Calculated properties

## Y6GeP2S3 in C2/m
r2SCAN results
average partial charge on yttrium by Bader partitioning: 1.80 e
average partial charge on germanium by Bader partitioning: -2.08 e
average partial charge on phosphorus by Bader partitioning: -1.99 e
average partial charge on sulfur by Bader partitioning: -1.57 e

## Ga3Zn2Mg2 in C2/m, #12
r2SCAN results
average partial charge on magnesium by Bader partitioning: 1.55 e
average partial charge on zinc by Bader partitioning: -0.95 e
average partial charge on gallium by Bader partitioning: -0.40 e

## CeSrAsP in R3m, #160
r2SCAN+rVV10 results
average partial charge on strontium by Bader partitioning: 1.43 e
average partial charge on cerium by Bader partitioning: 1.70 e
average partial charge on arsenic by Bader partitioning: -1.52 e
average partial charge on phosphorus by Bader partitioning: -1.60 e

## TaUKS6 in P312, #149
r2SCAN+rVV10 results
average partial charge on potassium by Bader partitioning: 0.85 e
average partial charge on uranium by Bader partitioning: 2.18 e
average partial charge on tantalum by Bader partitioning: 2.23 e
average partial charge on sulfur by Bader partitioning: -0.88 e

## Mn4ZrB2 in Cmmm, #65
r2SCAN results
average partial charge on zirconium by Bader partitioning: 1.71 e
average partial charge on manganese by Bader partitioning: 0.14 e
average partial charge on boron by Bader partitioning: -1.13 e

## ScRbO2 in P6_3/mmc, #194
r2SCAN results
average partial charge on rubidium by Bader partitioning: 0.80 e
average partial charge on scandium by Bader partitioning: 2.07 e
average partial charge on oxygen by Bader partitioning: -1.44 e

## PdMgCa2Sr in P4/mmm, #123
r2SCAN results
average partial charge on magnesium by Bader partitioning: 0.76 e
average partial charge on palladium by Bader partitioning: -3.62 e

## Ga4Pd2Y in Pnma, #62
r2SCAN results
average partial charge on yttrium by Bader partitioning: 1.66 e
average partial charge on palladium by Bader partitioning: -1.06 e
average partial charge on gallium by Bader partitioning: 0.12 e

## InLa2N3 in C2/c, #15
r2SCAN results
average partial charge on lanthanum by Bader partitioning: 1.86 e
average partial charge on indium by Bader partitioning: 1.33 e
average partial charge on nitrogen by Bader partitioning: -1.68 e

## Zr2Ni2Cu in P4/mbm
r2SCAN results
average partial charge on zirconium by Bader partitioning: 1.53 e
average partial charge on nickel by Bader partitioning: -1.21 e
average partial charge on copper by Bader partitioning: -0.63 e

## Zr3SnN2 in P63/mmc
r2SCAN results
average partial charge on zirconium by Bader partitioning: 1.62 e
average partial charge on tin by Bader partitioning: -0.96 e
average partial charge on nitrogen by Bader partitioning: -1.94 e

## C2H3AgN4 in C2/c
r2SCAN+rVV10 results
average partial charge on silver by Bader partitioning: 0.62 e
average partial charge on carbon by Bader partitioning: 0.52 e
average partial charge on nitrogen by Bader partitioning: -0.46 e
average partial charge on hydrogen by Bader partitioning: 0.06 e